Calculated properties

Q: What does r²SCAN+rVV10 give for the reaction Si-O + HCl → Si-Cl + H-O of one molecule with one Si-O bond in vitreous Si2N2O (at one 1.63 Å bond picked for a low transition state and for a low product, with the attacked Si bonded to 3 O and 1 N, and the leaving O to 2 Si at an angle of 120° to the bond, in the product) (remark: a learned potential made the glass; the attacked bond doesn't fully break)?
A: The Si(attacked)–O(leaving) distance is 1.88 angstrom, the d(Si–Cl) between the attacked atom and the Cl from the molecule is 2.12 angstrom, the distance between the attacking molecule's chlorine and the transferring hydrogen is 2.63 angstrom and the O(leaving)–H(transferred) distance is 1.00 angstrom.

Task: estimate the r²SCAN+rVV10 result for the reaction Si-O + NH3 → Si-NH2 + H-O of one molecule with one Si-O bond in amorphous SiOCN network in which 11% of the atoms are hydrogen (simulation cell Si40O40N18C10H14) (at one 1.68 Å bond picked for a low transition state, with the attacked Si bonded to 2 O, 1 N and 1 C, and the leaving O to 2 Si at an angle of 153° to the bond, in the product) (remark: the glass is a bond-switching model).
Answer: Si(attacked)–O(leaving) distance 2.89 angstrom, d(Si–N) between the attacked atom and the N from the molecule 1.69 angstrom, distance between the attacking molecule's nitrogen and the transferring hydrogen 2.88 angstrom and O(leaving)–H(transferred) distance 0.97 angstrom

Task: estimate the r²SCAN+rVV10 result for the reaction Si-O + HF → Si-F + H-O of one molecule with one Si-O bond in Si27C18O45H54 model of porous organosilicate glass (SiCOH) with two methyls for every three silicon atoms (in the product formed at one typical bond 1.62 Å long, which had 3 O and 1 C around the attacked silicon and 2 Si around the outgoing oxygen at 141° to the bond) (remark: the glass is a bond-switching model).
Answer: Si(attacked)–O(leaving) distance 3.32 angstrom, d(Si–F) between the attacked atom and the F from the molecule 1.59 angstrom, distance between the attacking molecule's fluorine and the transferring hydrogen 2.57 angstrom and O(leaving)–H(transferred) distance 0.97 angstrom

Q: What does r²SCAN+rVV10 give for the reaction Si-O + H2O → Si-OH + H-O of one molecule with one Si-O bond in vitreous Si4O5N2 (at one 1.67 Å bond picked for a low product, with the attacked Si bonded to 3 O and 1 N, and the leaving O to 2 Si at an angle of 91° to the bond, with the molecule beside it, before it reacts) (remark: a learned potential made the glass)?
A: The Si(attacked)–O(leaving) distance is 1.68 angstrom, the d(Si–O) between the attacked atom and the O from the molecule is 3.92 angstrom, the distance between the attacking molecule's oxygen and the transferring hydrogen is 0.97 angstrom and the O(leaving)–H(transferred) distance is 5.21 angstrom.

Q: What does r²SCAN+rVV10 give for the reaction Si-O + H2O → Si-OH + H-O of one molecule with one Si-O bond in a-SiO2 (1 OH per 6 Si, Si36O75H6 supercell) (at the saddle point for breaking a typical 1.61 Å bond between the Si under attack (4 O neighbors) and the leaving O (2 Si neighbors, bond angle 171°)) (remark: the glass is a bond-switching model)?
A: The Si(attacked)–O(leaving) distance is 2.04 angstrom, the d(Si–O) between the attacked atom and the O from the molecule is 1.78 angstrom, the distance between the attacking molecule's oxygen and the transferring hydrogen is 1.66 angstrom and the O(leaving)–H(transferred) distance is 1.00 angstrom.

Q: What does r²SCAN+rVV10 give for the reaction Si-O + H2 → Si-H + H-O of one molecule with one Si-O bond in OSG (SiCOH) with a Si-CH2-Si to Si-O-Si ratio of 1:3 (Si32C16O48H32 cell) (in the product formed at one typical bond 1.62 Å long, which had 3 O and 1 C around the attacked silicon and 2 Si around the outgoing oxygen at 138° to the bond) (remark: the glass is a bond-switching model)?
A: The Si(attacked)–O(leaving) distance is 2.43 angstrom, the Si–H distance (attacked atom to the molecule's attacking atom) is 1.47 angstrom, the H(attacking)–H(transferred) distance is 1.92 angstrom and the O(leaving)–H(transferred) distance is 0.98 angstrom.

Task: estimate the r²SCAN+rVV10 result for the reaction Si-O + H2O → Si-OH + H-O of one molecule with one Si-O bond in amorphous Al2SiO5 (at one 1.6 Å bond picked as typical, with the attacked Si bonded to 4 O, and the leaving O to 2 Si at an angle of 137° to the bond, at the transition state) (remark: a learned potential made the glass; other bonds change too; the attacked bond doesn't fully break; a higher saddle may lie on the way).
Answer: Si(attacked)–O(leaving) distance 1.75 angstrom, d(Si–O) between the attacked atom and the O from the molecule 2.20 angstrom, distance between the attacking molecule's oxygen and the transferring hydrogen 2.10 angstrom and O(leaving)–H(transferred) distance 0.98 angstrom

Q: What does r²SCAN+rVV10 give for the reaction Si-O + H2O → Si-OH + H-O of one molecule with one Si-O bond in SiOₓ glass (x = 1.5, simulated as Si44O66) (at one 1.63 Å bond picked for a low product, with the attacked Si bonded to 4 O, and the leaving O to 2 Si at an angle of 153° to the bond, in the product) (remark: the glass is a bond-switching model)?
A: The Si(attacked)–O(leaving) distance is 2.64 angstrom, the d(Si–O) between the attacked atom and the O from the molecule is 1.64 angstrom, the distance between the attacking molecule's oxygen and the transferring hydrogen is 3.41 angstrom and the O(leaving)–H(transferred) distance is 0.98 angstrom.

Task: estimate the r²SCAN+rVV10 result for the reaction Si-O + H2O → Si-OH + H-O of one molecule with one Si-O bond in vitreous SiO2 (at one 1.65 Å bond picked for a low product, with the attacked Si bonded to 4 O, and the leaving O to 2 Si at an angle of 157° to the bond, in the product) (remark: a learned potential made the glass).
Answer: Si(attacked)–O(leaving) distance 2.98 angstrom, d(Si–O) between the attacked atom and the O from the molecule 1.64 angstrom, distance between the attacking molecule's oxygen and the transferring hydrogen 1.67 angstrom and O(leaving)–H(transferred) distance 0.98 angstrom

Task: estimate the r²SCAN+rVV10 result for the reaction Si-O + HBr → Si-Br + H-O of one molecule with one Si-O bond in organosilicate glass (SiCOH) with one methyl group to each Si (modelled as Si22C22O33H66) (at one 1.64 Å bond picked for a low transition state, with the attacked Si bonded to O at 1.61, O at 1.64, O at 1.64 and C at 1.84 Å, and the leaving O to 2 Si at an angle of 127° to the bond, in the product) (remark: the glass is a bond-switching model).
Answer: Si(attacked)–O(leaving) distance 3.81 angstrom, d(Si–Br) between the attacked atom and the Br from the molecule 2.26 angstrom, distance between the attacking molecule's bromine and the transferring hydrogen 2.53 angstrom and O(leaving)–H(transferred) distance 0.97 angstrom

Q: What does r²SCAN+rVV10 give for the reaction Si-O + HF → Si-F + H-O of one molecule with one Si-O bond in amorphous silicon oxycarbide with 9% C and no H (modelled as Si42C10O64) (at one 1.6 Å bond picked as typical, with the attacked Si bonded to 3 O and 1 C, and the leaving O to 2 Si at an angle of 131° to the bond, with the molecule beside it, before it reacts) (remark: the glass is a bond-switching model)?
A: The Si(attacked)–O(leaving) distance is 1.62 angstrom, the d(Si–F) between the attacked atom and the F from the molecule is 3.59 angstrom, the distance between the attacking molecule's fluorine and the transferring hydrogen is 0.95 angstrom and the O(leaving)–H(transferred) distance is 1.73 angstrom.

Q: What does r²SCAN+rVV10 give for the reaction Si-O + H2O → Si-OH + H-O of one molecule with one Si-O bond in vitreous MgSiO3 (at the saddle point for breaking a typical 1.62 Å bond between the Si under attack (4 O neighbors) and the leaving O (2 Si neighbors, bond angle 122°)) (remark: a learned potential made the glass; other bonds change too; the highest of 2 saddles; the attacked bond doesn't fully break)?
A: The Si(attacked)–O(leaving) distance is 1.75 angstrom, the d(Si–O) between the attacked atom and the O from the molecule is 2.33 angstrom, the distance between the attacking molecule's oxygen and the transferring hydrogen is 2.52 angstrom and the O(leaving)–H(transferred) distance is 1.02 angstrom.

Task: estimate the r²SCAN+rVV10 result for the reaction Si-O + H2O → Si-OH + H-O of one molecule with one Si-O bond in BSG dielectric containing four boron atoms per 15 silicon atoms (represented by Si30B8O72) (initial state with the molecule next to one representative site: d(Si–O) = 1.63 Å, ∠Si–O–Si = 124°, attacked Si neighbors 4 O, leaving O neighbors 2 Si) (remark: the glass is a bond-switching model).
Answer: Si(attacked)–O(leaving) distance 1.63 angstrom, d(Si–O) between the attacked atom and the O from the molecule 4.68 angstrom, distance between the attacking molecule's oxygen and the transferring hydrogen 0.97 angstrom and O(leaving)–H(transferred) distance 4.63 angstrom

Task: estimate the r²SCAN+rVV10 result for the reaction Si-O + H2O → Si-OH + H-O of one molecule with one Si-O bond in vitreous ZrSiO4 (at one 1.62 Å bond picked for a low product, with the attacked Si bonded to 4 O, and the leaving O to 1 Si and 2 Zr at angles of 90° and 171° to the bond, with the molecule beside it, before it reacts) (remark: a learned potential made the glass; other bonds change too).
Answer: Si(attacked)–O(leaving) distance 1.62 angstrom, d(Si–O) between the attacked atom and the O from the molecule 2.57 angstrom, distance between the attacking molecule's oxygen and the transferring hydrogen 0.98 angstrom and O(leaving)–H(transferred) distance 3.01 angstrom

Task: estimate the r²SCAN+rVV10 result for the reaction Si-O + HF → Si-F + H-O of one molecule with one Si-O bond in organosilicate glass (SiCOH) with CH3/Si = 1/3 (Si30C10O55H30 model) (initial state with the molecule next to one representative site: d(Si–O) = 1.6 Å, ∠Si–O–Si = 164°, attacked Si neighbors 4 O, leaving O neighbors 2 Si) (remark: the glass is a bond-switching model).
Answer: Si(attacked)–O(leaving) distance 1.60 angstrom, d(Si–F) between the attacked atom and the F from the molecule 3.93 angstrom, distance between the attacking molecule's fluorine and the transferring hydrogen 0.95 angstrom and O(leaving)–H(transferred) distance 3.65 angstrom

Task: estimate the r²SCAN+rVV10 result for the reaction Si-O + NH3 → Si-NH2 + H-O of one molecule with one Si-O bond in PSG with a 1:8 P:Si atomic ratio (modeled as Si32P4O74) (at one 1.63 Å bond picked for a low transition state and for a low product, with the attacked Si bonded to 4 O, and the leaving O to 1 P and 1 Si at an angle of 155° to the bond, in the product) (remark: the glass is a bond-switching model).
Answer: Si(attacked)–O(leaving) distance 3.81 angstrom, d(Si–N) between the attacked atom and the N from the molecule 1.69 angstrom, distance between the attacking molecule's nitrogen and the transferring hydrogen 4.63 angstrom and O(leaving)–H(transferred) distance 1.01 angstrom